Simulation summary

At the HSE06 level, NaH3F4 (R-3c) shows a calculated least direct gap of 9.61 eV and a calculated band gap with spin-orbit coupling of 9.61 eV.